We ran EAM (force field) on MgTaPt₆ (P4/mmm) (remark: without LO-TO splitting) and found that its highest optical phonon frequency at Γ is 352 cm⁻¹.
When Ba₂PbS₃ (P3̄m1) is calculated with r2SCAN, the bulk modulus B0 is 49 GPa.
When TiCoNi₂Al₄ (P4/mmm) is calculated with PBEsol+DMFT, the largest paramagnetic-state d-shell local moment at long times is 0.281 μB, the largest instantaneous d-shell magnetic moment is 1.671 μB and the quasiparticle mass renormalisation is 1.317.
We ran r²SCAN+rVV10 on Hf₂TaPtS₈ (P3m1) and found that its cell volume per atom is 20.8 A^3/atom.